Relaxed structures from a DFT study of the In vacancy at the In core of the perfect 60° dislocation in InP (F-43m)

They can include metastable forms and reference structures, such as a clean host or a free molecule. Learned potentials proposed many of the starting structures, and made any amorphous part.

The defect in the dipole's cell (In287P288, charge -1), relaxed in r2SCAN:
575
Lattice="19.6787 -20.5315 -0.9592 23.5939 20.5315 0.4259 0 0 16.707" pbc="T T T"
P 25.848 -0.401 -0.278
In 28.194 0.557 -0.255
In 19.058 -2.961 -0.061
P 16.716 -3.868 0.039
P 23.963 -3.809 -0.05
In 26.375 -2.93 -0.041
P 21.724 -7.236 0.126
P 29.09 -7.166 0.145
In 24.13 -6.374 0.098
P 31.574 -3.547 0.106
P 21.483 -17.53 0.207
In 23.946 -16.653 0.201
P 24.124 -14.083 0.221
In 26.572 -13.246 0.232
P 26.639 -10.656 0.195
In 21.774 -9.8 0.199
In 29.073 -9.782 0.226
In 16.907 -6.408 0.205
In 31.515 -6.198 0.206
P 11.412 -0.621 0.238
In 16.729 -16.68 0.272
P 16.924 -14.125 0.327
In 19.321 -13.237 0.256
P 19.375 -10.677 0.256
In 14.613 -9.841 0.387
P 14.552 -7.309 0.401
In 12.056 -3.075 0.45
In 34.176 -2.853 0.403
P 12.237 -10.706 0.517
In 9.822 -6.614 0.635
P 42.096 -0.458 0.584
In 37.321 0.449 0.633
P 34.817 -0.358 0.723
In 32.971 4.086 0.667
P 7.408 -7.331 0.761
P 9.799 -4.124 0.797
P 37.912 2.962 0.771
In 5.35 -2.931 0.926
P 33.432 6.579 0.943
In 35.831 7.306 0.854
P 6.026 -0.441 1.136
In 1.281 0.467 1.102
In 31.016 10.682 1.101
In 8.562 0.391 1.164
P 9.203 2.907 1.195
In 28.736 7.273 1.19
P 28.64 9.817 1.222
In 11.791 3.617 1.285
P 11.77 6.266 1.263
P 26.347 6.419 1.329
In 14.188 7.22 1.333
P 14.207 9.837 1.267
In 16.645 10.685 1.335
In 23.893 10.69 1.316
P 23.951 13.249 1.344
P 16.721 13.269 1.333
In 26.35 14.142 1.295
In 26.543 3.874 1.414
P 19.124 6.397 1.399
In 21.533 7.254 1.388
P 21.49 9.817 1.351
In 19.169 14.103 1.368
P 19.388 16.665 1.43
P 26.54 16.695 1.388
In 21.845 17.549 1.433
P 14.923 -0.546 1.475
P 16.87 2.965 1.459
P 24.177 2.978 1.509
In 19.284 3.831 1.497
In 17.267 0.411 1.643
P 22.179 -0.447 1.746
In 24.546 0.442 1.751
P 31.144 1.412 1.75
P 29.603 -0.161 1.863
P 20.29 -3.838 2.046
In 22.674 -2.975 2.012
P 27.75 -3.685 2.079
In 15.496 -3.001 2.109
P 25.405 -7.195 2.195
In 20.487 -6.392 2.206
In 27.83 -6.293 2.21
In 30.214 -2.744 2.152
P 17.881 -17.57 2.337
In 20.308 -16.656 2.296
P 20.507 -14.095 2.337
In 22.926 -13.217 2.307
P 30.275 -10.71 2.324
P 22.996 -10.646 2.287
In 18.173 -9.823 2.347
In 25.42 -9.78 2.273
P 18.108 -7.272 2.292
P 32.728 -7.146 2.314
In 15.757 -13.246 2.419
P 15.791 -10.702 2.463
In 13.348 -6.485 2.502
In 35.198 -6.361 2.456
P 13.216 -3.96 2.514
P 35.367 -3.784 2.5
In 11.022 -9.936 2.622
In 37.882 -2.983 2.559
P 11.004 -7.421 2.702
P 38.475 -0.468 2.688
In 40.941 0.433 2.669
In 33.557 0.834 2.667
P 34.196 3.288 2.813
In 36.674 3.927 2.777
In 6.283 -6.442 2.866
In 8.769 -3.173 2.914
P 36.958 6.445 2.938
P 6.367 -3.906 2.995
In 30.097 3.513 3.132
In 32.224 7.298 3.052
P 2.424 -0.427 3.182
In 4.896 0.467 3.218
P 5.459 2.999 3.245
P 29.943 6.186 3.155
P 32.198 9.827 3.161
P 9.517 -0.729 3.283
In 7.975 3.804 3.278
P 8.096 6.392 3.283
In 10.563 7.199 3.338
In 27.466 10.701 3.304
In 13.003 10.761 3.34
In 13.555 0.265 3.439
P 13.139 2.85 3.397
P 15.455 6.378 3.438
In 25.135 7.27 3.408
P 17.863 9.818 3.428
P 25.078 9.824 3.395
In 20.286 10.67 3.439
P 27.485 13.244 3.369
In 22.78 14.113 3.44
P 27.664 2.966 3.525
In 15.561 3.789 3.515
P 22.749 6.399 3.48
In 17.881 7.24 3.477
P 20.362 13.236 3.452
P 23.002 16.67 3.511
In 25.424 17.585 3.487
P 20.545 2.978 3.604
In 22.935 3.845 3.576
P 18.55 -0.447 3.775
In 20.926 0.433 3.798
In 28.081 0.467 3.839
P 25.76 -0.487 3.868
P 23.938 -3.847 4.124
In 19.054 -2.966 4.113
In 26.352 -2.991 4.138
P 16.712 -3.872 4.215
P 21.71 -7.253 4.3
P 29.091 -7.163 4.317
In 24.117 -6.404 4.271
P 31.582 -3.546 4.297
P 21.483 -17.531 4.373
In 16.677 -16.683 4.393
In 23.945 -16.651 4.372
P 24.123 -14.082 4.394
In 19.312 -13.245 4.426
In 26.572 -13.245 4.404
P 19.366 -10.686 4.43
P 26.639 -10.655 4.369
In 21.766 -9.814 4.373
In 29.073 -9.781 4.395
In 16.903 -6.412 4.378
In 31.518 -6.201 4.377
P 11.414 -0.629 4.415
P 16.912 -14.13 4.494
In 14.611 -9.843 4.562
P 14.547 -7.312 4.577
In 12.055 -3.084 4.623
In 34.173 -2.811 4.563
P 12.234 -10.704 4.7
P 42.099 -0.461 4.738
P 34.725 -0.27 4.715
In 37.269 0.475 4.723
In 9.818 -6.625 4.807
P 37.832 2.992 4.845
P 7.405 -7.352 4.93
P 9.798 -4.134 4.971
In 35.829 7.311 5.049
In 5.351 -2.932 5.101
In 33.387 4.085 5.107
P 33.416 6.59 5.167
In 28.744 7.197 5.225
P 6.027 -0.442 5.31
In 8.562 0.391 5.339
In 1.282 0.466 5.268
P 28.645 9.76 5.336
In 31.011 10.658 5.258
P 9.205 2.907 5.371
P 31.06 3.204 5.436
P 11.772 6.266 5.439
P 14.208 9.836 5.443
In 11.795 3.618 5.463
P 26.344 6.405 5.485
In 14.191 7.219 5.51
P 21.491 9.814 5.527
In 16.646 10.684 5.51
In 23.892 10.687 5.486
P 23.952 13.246 5.52
P 16.723 13.268 5.502
In 19.171 14.102 5.542
In 26.349 14.141 5.466
P 16.87 2.965 5.636
In 26.484 3.866 5.597
P 19.125 6.395 5.576
In 21.533 7.251 5.565
P 19.39 16.664 5.598
P 26.54 16.694 5.563
In 21.847 17.547 5.604
P 14.923 -0.543 5.652
P 24.131 2.959 5.687
In 19.283 3.829 5.674
In 17.267 0.411 5.821
P 22.17 -0.458 5.922
In 24.538 0.427 5.922
P 29.314 -0.42 5.975
P 20.284 -3.843 6.222
In 22.669 -2.985 6.187
P 27.681 -3.802 6.263
In 15.499 -2.996 6.285
In 30.123 -2.88 6.327
P 25.371 -7.241 6.373
In 20.486 -6.395 6.382
In 27.794 -6.374 6.395
In 31.377 0.891 6.371
P 17.854 -17.557 6.469
In 20.292 -16.662 6.452
P 20.498 -14.102 6.507
In 22.918 -13.232 6.482
P 22.981 -10.665 6.463
P 30.274 -10.708 6.497
In 18.18 -9.817 6.523
In 25.404 -9.814 6.452
P 18.107 -7.269 6.467
P 32.729 -7.144 6.488
In 15.785 -13.23 6.598
P 15.798 -10.69 6.639
In 35.199 -6.352 6.615
P 35.378 -3.766 6.644
In 13.358 -6.472 6.68
P 13.219 -3.95 6.692
In 37.893 -2.965 6.723
In 11.044 -9.902 6.807
P 38.464 -0.441 6.786
In 40.939 0.443 6.81
P 11.013 -7.393 6.881
In 6.284 -6.451 7.035
In 34.02 0.674 7.025
In 36.913 3.928 7.023
In 8.771 -3.176 7.088
P 36.995 6.455 7.121
P 6.37 -3.911 7.167
P 34.532 3.162 7.15
In 32.254 7.385 7.279
P 32.215 9.899 7.346
P 2.423 -0.425 7.352
In 4.895 0.47 7.39
P 5.457 3.002 7.417
P 29.854 6.598 7.426
In 27.475 10.67 7.436
P 9.518 -0.729 7.457
In 7.974 3.806 7.451
In 29.874 4.105 7.471
P 8.095 6.393 7.457
In 10.563 7.201 7.512
In 13.004 10.761 7.515
P 27.49 13.224 7.525
In 13.557 0.269 7.617
P 13.145 2.854 7.576
P 15.458 6.379 7.616
In 25.145 7.271 7.579
P 17.866 9.817 7.604
P 25.081 9.821 7.564
In 20.289 10.669 7.617
P 20.362 13.236 7.628
In 22.781 14.113 7.615
P 27.632 3.01 7.721
In 15.57 3.791 7.697
P 22.757 6.396 7.654
In 17.885 7.239 7.657
P 23.001 16.672 7.685
In 25.422 17.588 7.66
P 20.534 2.973 7.787
In 22.919 3.841 7.765
P 18.549 -0.448 7.953
In 20.926 0.428 7.977
In 28.07 0.498 8.019
P 25.753 -0.471 8.053
P 23.933 -3.844 8.302
In 19.054 -2.967 8.291
In 26.345 -2.987 8.314
In 24.114 -6.404 8.449
P 16.711 -3.87 8.392
P 21.47 -17.528 8.538
In 23.938 -16.656 8.544
P 26.636 -10.666 8.547
P 21.708 -7.251 8.478
P 29.088 -7.185 8.5
P 31.575 -3.565 8.468
In 16.786 -16.674 8.601
P 24.121 -14.087 8.57
In 26.57 -13.254 8.581
In 19.33 -13.237 8.606
P 19.372 -10.679 8.607
In 21.77 -9.812 8.551
In 29.072 -9.797 8.576
In 16.905 -6.41 8.556
In 31.516 -6.216 8.557
P 11.413 -0.62 8.593
P 16.936 -14.119 8.675
In 14.618 -9.84 8.742
P 14.55 -7.309 8.756
In 12.059 -3.074 8.803
In 34.205 -2.891 8.752
P 12.241 -10.704 8.878
P 42.09 -0.446 8.895
In 37.476 0.443 8.948
In 9.825 -6.608 8.988
P 35.028 -0.429 9.03
P 7.41 -7.322 9.112
P 37.987 2.966 9.091
P 9.801 -4.12 9.151
In 35.85 7.31 9.229
In 5.349 -2.928 9.27
In 33.439 4.072 9.267
P 33.436 6.579 9.347
In 1.279 0.468 9.437
P 6.022 -0.437 9.484
In 8.56 0.393 9.512
P 9.202 2.91 9.546
P 31.082 3.212 9.5
In 28.656 7.38 9.533
In 31.019 10.692 9.452
In 11.792 3.62 9.637
P 11.771 6.268 9.614
P 14.208 9.838 9.619
P 28.617 9.899 9.559
In 26.353 14.135 9.626
P 26.317 6.426 9.684
In 14.19 7.221 9.685
In 21.545 7.249 9.745
P 21.498 9.814 9.704
In 16.646 10.69 9.681
In 23.901 10.686 9.664
P 23.954 13.246 9.694
P 16.72 13.277 9.669
In 19.169 14.111 9.713
P 26.541 16.692 9.732
P 14.928 -0.537 9.831
P 16.886 2.97 9.822
In 26.452 3.882 9.806
P 19.134 6.397 9.756
P 19.389 16.677 9.767
In 21.849 17.558 9.778
P 24.114 2.962 9.883
In 19.305 3.831 9.871
In 17.275 0.416 10.002
P 22.168 -0.456 10.104
P 29.318 -0.412 10.14
In 24.535 0.43 10.114
P 20.283 -3.841 10.4
P 27.681 -3.798 10.438
In 22.666 -2.983 10.366
In 31.434 0.863 10.362
In 15.503 -2.991 10.464
In 30.122 -2.883 10.496
In 20.331 -16.657 10.647
P 22.985 -10.661 10.642
In 25.407 -9.812 10.629
P 18.108 -7.267 10.646
P 25.372 -7.238 10.55
In 20.486 -6.392 10.56
In 27.795 -6.373 10.571
P 17.912 -17.561 10.687
P 20.512 -14.097 10.689
In 22.928 -13.227 10.661
P 30.272 -10.717 10.679
In 18.185 -9.815 10.701
P 32.727 -7.157 10.669
In 15.796 -13.227 10.778
P 15.805 -10.688 10.817
In 35.202 -6.386 10.805
P 35.39 -3.812 10.848
In 13.363 -6.467 10.859
P 13.223 -3.945 10.871
In 37.903 -2.984 10.91
In 11.049 -9.898 10.984
P 38.569 -0.48 11.029
In 41.008 0.439 11.017
P 11.017 -7.39 11.058
In 34.059 0.676 11.145
In 6.282 -6.422 11.213
In 36.945 3.929 11.2
P 6.367 -3.888 11.344
In 8.77 -3.164 11.266
P 34.564 3.16 11.316
P 37.006 6.456 11.301
P 2.41 -0.423 11.53
In 32.265 7.376 11.463
P 32.222 9.894 11.521
P 9.518 -0.72 11.634
In 4.887 0.466 11.568
P 5.448 2.999 11.594
In 7.968 3.801 11.629
In 29.93 4.068 11.617
P 8.092 6.388 11.636
P 29.869 6.577 11.596
In 10.56 7.194 11.691
In 27.446 10.743 11.663
In 13.001 10.752 11.694
P 27.479 13.279 11.72
In 13.557 0.274 11.793
P 13.142 2.858 11.75
P 15.459 6.383 11.791
P 22.755 6.398 11.847
In 17.886 7.247 11.83
In 25.137 7.274 11.787
P 17.865 9.826 11.778
P 25.076 9.829 11.755
In 20.29 10.677 11.79
P 20.361 13.246 11.801
In 22.783 14.12 11.79
In 25.426 17.584 11.835
P 27.667 3.018 11.894
In 15.565 3.795 11.87
P 22.999 16.681 11.861
P 20.578 2.987 11.988
In 22.98 3.846 11.998
P 18.562 -0.438 12.135
P 25.774 -0.46 12.232
In 20.942 0.439 12.165
In 28.098 0.508 12.204
P 23.938 -3.837 12.479
In 19.06 -2.959 12.47
In 26.35 -2.978 12.492
In 24.116 -6.397 12.627
P 16.718 -3.865 12.571
P 31.576 -3.56 12.64
P 21.484 -17.531 12.737
In 23.946 -16.655 12.731
P 26.636 -10.663 12.726
In 21.772 -9.808 12.729
P 21.711 -7.246 12.656
P 29.088 -7.181 12.677
In 16.91 -6.405 12.735
In 31.516 -6.212 12.734
In 16.78 -16.675 12.79
P 24.123 -14.086 12.752
In 26.571 -13.251 12.761
In 19.335 -13.235 12.784
P 19.374 -10.677 12.786
In 29.073 -9.794 12.754
P 11.413 -0.613 12.769
P 16.942 -14.12 12.854
In 14.621 -9.839 12.918
P 14.555 -7.306 12.933
In 34.207 -2.886 12.929
In 12.059 -3.067 12.98
P 12.246 -10.705 13.052
P 42.1 -0.452 13.121
In 37.471 0.443 13.123
In 9.827 -6.601 13.163
P 35.023 -0.425 13.18
P 7.409 -7.303 13.281
P 9.802 -4.113 13.326
P 37.977 2.966 13.287
In 33.451 4.033 13.432
In 35.835 7.305 13.402
In 5.349 -2.926 13.457
P 33.432 6.559 13.531
In 1.286 0.465 13.634
In 31.015 10.715 13.613
P 6.021 -0.436 13.664
In 8.56 0.393 13.693
P 9.2 2.909 13.724
P 31.089 3.215 13.679
In 28.681 7.368 13.708
P 28.626 9.894 13.732
In 11.79 3.619 13.815
P 11.77 6.267 13.794
P 14.207 9.837 13.798
In 23.894 10.696 13.848
In 26.348 14.148 13.832
P 19.127 6.402 13.931
P 26.345 6.421 13.871
In 14.189 7.22 13.862
In 21.536 7.259 13.927
P 21.492 9.822 13.881
In 16.647 10.683 13.864
P 16.723 13.267 13.862
P 23.95 13.255 13.874
In 19.171 14.105 13.897
P 26.538 16.702 13.92
P 14.927 -0.536 14.005
P 16.874 2.971 13.993
In 19.287 3.836 14.035
P 19.39 16.669 13.961
In 21.849 17.555 13.962
P 24.264 3.003 14.101
In 26.663 3.889 14.079
In 17.272 0.418 14.176
P 22.21 -0.429 14.287
P 29.313 -0.406 14.339
In 24.585 0.459 14.304
In 22.682 -2.961 14.545
P 20.298 -3.827 14.579
P 27.685 -3.789 14.613
In 15.505 -2.988 14.64
In 31.423 0.869 14.552
P 25.373 -7.232 14.727
In 20.495 -6.381 14.739
In 27.794 -6.363 14.745
In 30.125 -2.867 14.666
In 20.312 -16.66 14.833
In 22.923 -13.227 14.841
P 22.984 -10.659 14.82
In 25.406 -9.807 14.806
P 18.116 -7.261 14.824
P 32.727 -7.146 14.849
P 17.885 -17.563 14.884
P 20.506 -14.099 14.871
In 15.793 -13.228 14.95
P 30.273 -10.709 14.858
In 18.186 -9.811 14.879
P 15.806 -10.687 14.996
In 13.368 -6.459 15.034
In 35.2 -6.371 14.989
P 13.224 -3.939 15.046
P 35.379 -3.793 15.04
In 37.892 -2.976 15.094
In 11.061 -9.882 15.153
P 11.023 -7.375 15.232
In 40.952 0.439 15.218
P 38.488 -0.46 15.254
In 34.03 0.672 15.281
In 6.283 -6.44 15.398
In 8.769 -3.17 15.445
In 36.896 3.928 15.387
P 6.367 -3.902 15.525
P 34.521 3.152 15.522
P 37.007 6.455 15.468
In 32.248 7.455 15.619
P 2.422 -0.423 15.719
P 32.227 9.957 15.684
P 9.516 -0.726 15.813
In 4.896 0.468 15.751
P 5.457 3.001 15.778
In 7.974 3.805 15.809
P 8.095 6.392 15.815
P 29.891 6.571 15.755
P 13.139 2.853 15.927
In 10.562 7.199 15.869
P 25.078 9.832 15.929
In 27.468 10.698 15.858
In 13.002 10.76 15.872
P 27.486 13.246 15.905
In 13.555 0.268 15.969
In 15.56 3.792 16.046
In 30.423 4.09 16.048
P 15.454 6.38 15.968
P 22.758 6.403 16.016
In 17.88 7.243 16.008
In 25.146 7.28 15.958
P 17.863 9.82 15.96
In 20.286 10.674 15.971
P 20.361 13.24 15.983
In 22.78 14.117 15.972
P 22.999 16.676 16.044
In 25.422 17.589 16.021
P 20.554 2.983 16.139
In 22.945 3.848 16.124
P 28.012 3.102 16.171
P 18.556 -0.441 16.306
In 20.933 0.438 16.33
